DFT results

formula; space group; case; theory; remark; result; expt.
SiTe (silicon monotelluride); Cmc2₁; 2D form, 1-layer-thick film; rVV10; -; ionization energy 4.5 eV; -
Mg-Zn-Sn compound Mg₃Zn₂Sn; P4/mmm; (110) slab, 4.7 Å thin film; DFT-HSE06; -; theoretical band gap 0.0 eV; -
V-Rh compound V₈Rh; I4/mmm; neutral vanadium vacancy defect (Va_V) (next to 8 V), 27 atoms per supercell; rev-vdW-DF2; -; density of states within about 0.4 eV of the Fermi level 1.165 states/eV per atom; -
BaSrTl2I6; R3; -; DFT-r2SCAN; -; "lattice constant a 8.753 Å; lattice constant c 22.75 Å"; -
yttrium palladium arsenide YPdAs; P31m; germanium at the arsenic position (Ge_As) (next to 3 Pd and 6 Y), 1 of 9 replaced; MS-B86bl; doubtful: it includes the strain energy of another functional's geometry; substitution energy 0.7 eV; -
SrNiGe3; I4mm; -; DFT-PBEsol; -; bulk modulus 85 GPa; -
Sc5In3N8; Fmm2; -; DD-RSH-CAM; -; "theoretical widest gap near the Fermi level 2.809 eV; theoretical gap between filled and empty levels 2.809 eV"; -
Hg5S2Se2Te; I-4m2; -; DFT-PBEsol; -; bulk modulus 53 GPa; -
ordered NbAs₀.₃₇₅P₀.₆₂₅; Amm2; oxygen at the phosphorus position (O_P) (site 4 of 4), 1 of 10 replaced; DFT-r2SCAN; -; substitution energy -0.2 eV; -
RbAlPH; P63mc; -; HSE03; -; mean electron effective mass 0.42 m_e; -
ordered W₀.₅Mo₀.₅Te₂; P6̄m2; iodine at the tellurium position (I_Te) (next to 3 Mo), 1 of 16 replaced; r2SCAN+rVV10; -; "theoretical widest gap near the Fermi level 0.631 eV; theoretical gap between filled and empty levels 0.000 eV"; -
As9Se2S4; P-1; -; HSE06+D3(BJ); -; density of states within about 0.4 eV of the Fermi level 0.321 states/eV per atom; -
SnGe4S2Te3; R3m; -; DFT-r2SCAN; -; hole mass (harmonic mean over directions) 0.396 m_e; -
Zr-Co-Cu compound Zr₃Co₂Cu₃; P6̄2m; -; DFT-r2SCAN; -; density of states within about 0.2 eV of the Fermi level 0.909 states/eV per atom; -
Ta4Rh; -; (110) film, about 10 Å thick ({310} on the underlying cubic axes), with V for the outermost Ta; DFT-r2SCAN; -; "density of states within about 0.2 eV of the Fermi level 0.949 states/eV per atom; spin polarisation near the Fermi level 9.48 %; largest spin moment on one atom 2.228 μB"; -
ZrS₂ (zirconium disulfide); R3̄m; -; HSE06+D3; -; theoretical band gap 1.8 eV; ZrS2 (phase not stated): band gap 1.68 eV (indirect)
Sc-Fe-Pt compound Sc₂FePt; P4/mmm; (110) slab, 4.5 Å thin film; DFT-PBEsol; -; density of states within about 0.2 eV of the Fermi level 0.904 states/eV per atom; -
gold indium telluride AuInTe₂; -; neutral gold vacancy defect (Vac_Au) in a sheet, 32 atoms per supercell; vdW-DF-C09; -; theoretical gap between filled and empty levels 0.396 eV; -
BaSrS2O8; P-3m1; -; DFT-PBEsol; -; formation energy -2.3 eV/atom; -
Sr₂SnO₄ (strontium orthostannate); P4₂/ncm; iron at the tin position (Fe_Sn), 1 of 4 replaced; DFT-r2SCAN; -; substitution energy 1.4 eV; -
Co2PtNi8; C2/m; -; DFT-r2SCAN; -; "lattice constant a 12.81 Å; lattice constant b 3.510 Å; lattice constant c 5.584 Å; density 10.70 g/cm³; mean distance to the nearest neighbour 2.439 Å; β of the conventional cell 104.8 °"; -
ordered Cd₀.₄Zn₀.₆S₀.₆Se₀.₄; Imm2; (100) slab, 7.9 Å thin film; DFT-r2SCAN; -; electron affinity 3.8 eV; -
Mo-Ir-Rh compound MoIr₂Rh; Cmcm; -; vdW-DF-cx; -; density of states within about 0.4 eV of the Fermi level 0.702 states/eV per atom; -
InGaAl2P2Sb2; Cm; -; DFT-r2SCAN; -; volume 26 Å³/atom; -